{"formula": "Ga6AlAs7", "sg": "C2", "case": "neutral Al-on-Ga antisite (site 2 of 3), 56-atom cell, from the pure elements", "xc": "DFT-r2SCAN", "formation energy [eV]": -0.3}
{"formula": "trigonal InGa₃Te₃S", "sg": "P3m1", "case": "Inᵢ[0] center, relative to the pure elements, supercell of 32 atoms", "xc": "rVV10", "remark": "doubtful", "formation energy [eV]": 0.9}
{"formula": "YPd2Sn", "sg": "P63/mmc", "case": "neutral Sn-on-Y antisite, 32-atom cell, from the pure elements", "xc": "DFT-r2SCAN", "formation energy [eV]": 2.1}
{"formula": "monoclinic RuOsSe₄", "sg": "P2/m", "case": "Vac_Ru[0] center, relative to the pure elements, supercell of 24 atoms", "xc": "MS2", "remark": "doubtful: it includes the strain energy of another functional's geometry", "formation energy [eV]": 2.3}
{"formula": "rhombohedral Na₂TlSbI₆", "sg": "R3", "case": "Vac_I[0] center (site 2 of 2), relative to the pure elements, supercell of 30 atoms", "xc": "DFT-HSE06", "remark": "doubtful: it includes the strain energy of another functional's geometry", "formation energy [eV]": 1.7}
{"formula": "monoclinic BiGaO₃", "sg": "P2₁/c", "case": "Vac_O[0] center (next to 2 Ga), relative to the pure elements, supercell of 40 atoms", "xc": "DFT-r2SCAN", "formation energy [eV]": 4.4}
{"formula": "Zr6NbMoC8", "sg": "C2/m", "case": "neutral C vacancy (site 2 of 4), 48-atom cell, from the pure elements", "xc": "DFT-HSE06", "remark": "doubtful: it includes the strain energy of another functional's geometry", "formation energy [eV]": 0.6}
{"formula": "orthorhombic SrCo₂Ga₃", "sg": "Cmcm", "case": "Coᵢ[0] center, relative to the pure elements, supercell of 24 atoms", "xc": "r²SCAN+rVV10", "formation energy [eV]": 2.2}
{"formula": "tetragonal IrCo₃Ag₃Cu", "sg": "P-4m2", "case": "Ir_Cu[0] center, relative to the pure elements, supercell of 32 atoms", "xc": "PET-OMat-S (machine-learned potential)", "formation energy [eV]": 0.1}
{"formula": "tetragonal CsRbTe", "sg": "P4/nmm", "case": "Vac_Rb[0] center, relative to the pure elements, supercell of 24 atoms", "xc": "SevenNet-0+D3(BJ) (machine-learned potential)", "formation energy [eV]": 2.0}
{"formula": "tetragonal TiMoSn", "sg": "I4/mmm", "case": "Vac_Sn[0] center, relative to the pure elements, supercell of 30 atoms", "xc": "mBEEF", "remark": "doubtful: it includes the strain energy of another functional's geometry", "formation energy [eV]": 1.7}
{"formula": "monoclinic Mg₆ZnAl", "sg": "C2/m", "case": "Mg_Al[0] center, relative to the pure elements, supercell of 32 atoms", "xc": "DFT-HSE06", "remark": "doubtful: it includes the strain energy of another functional's geometry", "formation energy [eV]": 0.1}
{"formula": "YPd2Zn4", "sg": "P42/mnm", "case": "neutral Pd vacancy, 28-atom cell, from the pure elements", "xc": "DFT-r2SCAN", "formation energy [eV]": 1.8}
{"formula": "tetragonal Sr₂ScSbO₆", "sg": "I4/m", "case": "Sb_Sr[0] center, relative to the pure elements, supercell of 30 atoms", "xc": "DFT-r2SCAN", "formation energy [eV]": 7.2}
{"formula": "rhombohedral MgCdZn₄S₆", "sg": "R3", "case": "Vac_Cd[0] center, relative to the pure elements, supercell of 48 atoms", "xc": "r²SCAN+rVV10", "formation energy [eV]": 4.5}
{"formula": "orthorhombic WTiMo₂S₈", "sg": "Imm2", "case": "S_Mo[0] center, relative to the pure elements, supercell of 24 atoms", "xc": "DFT (LDA)", "remark": "doubtful: it includes the strain energy of another functional's geometry", "formation energy [eV]": 5.4}
{"formula": "Ga4NP2As", "sg": "P-4m2", "case": "neutral As vacancy, 32-atom cell, from the pure elements", "xc": "PBEsol+D3(BJ)", "remark": "doubtful: it includes the strain energy of another functional's geometry", "formation energy [eV]": 2.7}
{"formula": "tetragonal LaGe₂NbO₈", "sg": "I-4", "case": "Vac_Nb[0] center, relative to the pure elements, supercell of 60 atoms", "xc": "DFT-r2SCAN", "formation energy [eV]": 14.4}
{"formula": "orthorhombic ordered Cd₀.₈₇₅Zn₀.₁₂₅S", "sg": "Imm2", "case": "Vac_Cd[0] center (site 3 of 4), relative to the pure elements, supercell of 32 atoms", "xc": "DFT-PBEsol", "formation energy [eV]": 2.6}
{"formula": "tetragonal KNaHgTe₂", "sg": "I-4m2", "case": "Hg_Te[0] center, relative to the pure elements, supercell of 25 atoms", "xc": "DFT-HSE06", "remark": "doubtful: it includes the strain energy of another functional's geometry", "formation energy [eV]": 1.3}
{"formula": "hexagonal Mg₃Zr", "sg": "P6₃/mmc", "case": "Vac_Zr[0] center, 24-atom cell, Zr-rich growth conditions", "xc": "DFT (LDA)", "remark": "doubtful: it includes the strain energy of another functional's geometry", "formation energy [eV]": 0.9}
{"formula": "BaTl2Cr2O8", "sg": "R-3m", "case": "neutral Ba interstitial, 26-atom cell, from the pure elements", "xc": "DFT-PBEsol", "formation energy [eV]": 0.0}
{"formula": "trigonal Ti₃MoAl₂", "sg": "P-3m1", "case": "Ti_Mo[0] center, relative to the pure elements, supercell of 54 atoms", "xc": "PET-MAD-S 1.6 (machine-learned potential)", "formation energy [eV]": 0.7}
{"formula": "monoclinic AgCuIn₂Se₂Te₂", "sg": "C2", "case": "Seᵢ[0] center, relative to the pure elements, supercell of 32 atoms", "xc": "optB86b-vdW", "remark": "doubtful: it includes the strain energy of another functional's geometry", "formation energy [eV]": 1.1}